Simulation summary

Calculations on cesium hexachlorogermanate (Fm-3m) with r2SCAN+rVV10 yield a density ρ of 3.50 g/cm3, an energy above the convex hull of competing phases of -62 meV/atom and a cohesive energy of 3.24 eV atom⁻¹. Experimentally, it has a density of 3.45 g/cm³ ((NH4)2PtCl6 type, single crystal). Calculations on NaMnF4 (P21/c) with r2SCAN+U+rVV10 yield a density ρ of 3.38 g/cm3 and an energy above the convex hull of competing phases of -25 meV/atom. Calculations on sodium niobium oxide (Pnma) with PBE yield a density ρ of 4.35 g/cm3, an energy above the convex hull of competing phases of 167 meV/atom and a cohesive energy of 5.84 eV atom⁻¹. As measured, NaNbO3 (orthorhombic, Pbcm) has a density of 4.55 g/cm³. Calculations on NbTc2Ge (Fm-3m) with r²SCAN yield a density ρ of 10.03 g/cm3, a cohesive energy of 6.03 eV atom⁻¹ and a Fermi-level density of states of 0.597 per eV per atom. Calculations on Sc2AlSiB2C2 (P3m1) with r²SCAN yield a density ρ of 3.67 g/cm3, an energy above the convex hull of competing phases of 192 meV/atom, a cohesive energy of 5.96 eV atom⁻¹ and a Fermi-level density of states of 0.13 per eV per atom. Calculations on Rb2NiMnCl6 (P4/mmm) with r2SCAN+U yield a density ρ of 3.38 g/cm3 and an energy above the convex hull of competing phases of 24 meV/atom. With r²SCAN, we obtain for Rb2Zr2O5 (P-6m2) a density ρ of 4.01 g/cm3, an energy above the convex hull of competing phases of 82 meV/atom and a cohesive energy of 5.97 eV atom⁻¹. Calculations on K3La3Te2S4 (P-3m1) with r2SCAN+rVV10 yield a density ρ of 4.02 g/cm3, an energy above the convex hull of competing phases of 28 meV/atom and a cohesive energy of 4.75 eV atom⁻¹. With PBE, we obtain for Cr2Rh4ZnGe (P4/mmm) a density ρ of 9.85 g/cm3, an energy above the convex hull of competing phases of 2 meV/atom, a cohesive energy of 4.79 eV atom⁻¹ and a Fermi-level density of states of 0.43 per eV per atom. With r2SCAN+rVV10, we obtain for P2O2F4 (P2_1/m) a density ρ of 2.40 g/cm3, an energy above the convex hull of competing phases of 48 meV/atom and a cohesive energy of 4.47 eV atom⁻¹. Calculations on InSbTe2 (R-3m) with PBE yield a density ρ of 6.19 g/cm3, an energy above the convex hull of competing phases of 41 meV/atom, a cohesive energy of 2.64 eV atom⁻¹ and a Fermi-level density of states of 0.028 per eV per atom. Calculations on Pt2Ga (Pnma) with PBE yield a density ρ of 16.64 g/cm3, a cohesive energy of 5.10 eV atom⁻¹ and a Fermi-level density of states of 0.40 per eV per atom. With PBE, we obtain for La2MnRhO6 (P21/c) a density ρ of 7.09 g/cm3, an energy above the convex hull of competing phases of 30 meV/atom, a cohesive energy of 6.04 eV atom⁻¹ and a Fermi-level density of states of 0.24 per eV per atom. Calculations on bismuth(III) oxide (Pmc2_1) (without spin polarization) with r²SCAN yield a density ρ of 9.69 g/cm3 and a cohesive energy of 3.82 eV atom⁻¹. When Bi2O3 (P21/c) is measured, the cohesive energy is 1735.6 kJ/mol (298.15 K, enthalpy of atomisation at 298 K). When Bi2O3 (bismite, P21/c) is measured, the density is 9200 kg/m³ (298 K). Calculations on LuFe3B2 (P6/mmm) with r²SCAN yield a density ρ of 9.09 g/cm3, an energy above the convex hull of competing phases of 116 meV/atom, a cohesive energy of 5.39 eV atom⁻¹ and a Fermi-level density of states of 0.43 per eV per atom. Calculations on ZrRh (Cmcm) with r²SCAN yield a density ρ of 8.95 g/cm3, an energy above the convex hull of competing phases of 21 meV/atom, a cohesive energy of 6.42 eV atom⁻¹ and a Fermi-level density of states of 0.70 per eV per atom. With r²SCAN, we obtain for Ca2CrRuO6 (P21/c) a density ρ of 4.98 g/cm3, an energy above the convex hull of competing phases of 32 meV/atom, a cohesive energy of 5.50 eV atom⁻¹ and a Fermi-level density of states of 0.27 per eV per atom. With r2SCAN+rVV10, we obtain for Bi2TiO5 (I4mm) a density ρ of 6.76 g/cm3 and a cohesive energy of 4.98 eV atom⁻¹. With r²SCAN, we obtain for Mn2Ni2GaGe (P-6m2) a density ρ of 7.87 g/cm3, an energy above the convex hull of competing phases of 3 meV/atom, a cohesive energy of 4.09 eV atom⁻¹ and a Fermi-level density of states of 0.35 per eV per atom. With r²SCAN, we obtain for LaRh2In3 (P6/mmm) a density ρ of 8.81 g/cm3, a cohesive energy of 4.23 eV atom⁻¹ and a Fermi-level density of states of 0.77 per eV per atom. Calculations on NpFe2Si2 (I4/mmm) with r²SCAN yield a density ρ of 8.56 g/cm3, an energy above the convex hull of competing phases of -29 meV/atom, a cohesive energy of 5.05 eV atom⁻¹ and a Fermi-level density of states of 0.44 per eV per atom. With r²SCAN, we obtain for Li10Cu2O7 (I-4m2) a density ρ of 3.16 g/cm3 and a cohesive energy of 3.97 eV atom⁻¹. Calculations on Eu2H3Cl (P-3m1) with r²SCAN yield a density ρ of 6.01 g/cm3, an energy above the convex hull of competing phases of 10 meV/atom and a cohesive energy of 3.33 eV atom⁻¹. With r²SCAN, we obtain for Li2AuF5 (P21/c) a density ρ of 5.50 g/cm3, an energy above the convex hull of competing phases of 90 meV/atom and a cohesive energy of 3.51 eV atom⁻¹. Calculations on Li2CuSn (F-43m) with PBE yield a density ρ of 5.19 g/cm3, an energy above the convex hull of competing phases of -28 meV/atom, a cohesive energy of 2.81 eV atom⁻¹ and a Fermi-level density of states of 0.26 per eV per atom. With r²SCAN, we obtain for La2CuTiO6 (P21/c) a density ρ of 6.54 g/cm3, an energy above the convex hull of competing phases of 26 meV/atom and a cohesive energy of 6.42 eV atom⁻¹. Calculations on VO2 (Pca21) with PBE yield a density ρ of 5.09 g/cm3, an energy above the convex hull of competing phases of 180 meV/atom, a cohesive energy of 6.07 eV atom⁻¹ and a Fermi-level density of states of 0.19 per eV per atom. In the lab, VO2 (P21/c) shows a density of 4.65 g/cm³. In the lab, VO2 (P21/c) shows a cohesive energy of 5.96 eV per atom (heats of formation). Calculations on Ni8Os6Be15 (Fm-3m) (without spin polarization) with r²SCAN yield a density ρ of 10.69 g/cm3, a cohesive energy of 5.27 eV atom⁻¹ and a Fermi-level density of states of 0.335 per eV per atom. Calculations on Cr2BS4 (Fd-3m) with PBE yield a density ρ of 3.94 g/cm3, an energy above the convex hull of competing phases of 142 meV/atom, a cohesive energy of 4.31 eV atom⁻¹ and a Fermi-level density of states of 0.30 per eV per atom. Calculations on BaCu2O2F2 (I41) with r²SCAN yield a density ρ of 5.59 g/cm3, an energy above the convex hull of competing phases of 260 meV/atom and a cohesive energy of 4.43 eV atom⁻¹. With r2SCAN+rVV10, we obtain for HfSeS (R-3m) a density ρ of 6.59 g/cm3 and an energy above the convex hull of competing phases of 10 meV/atom. With r2SCAN+D4, we obtain for arsenic(III) oxide (Fdd2) a density ρ of 3.92 g/cm3 and an energy above the convex hull of competing phases of 51 meV/atom. When As2O3 (cubic, Fd-3m) is measured, the density is 3.865 g/cm³.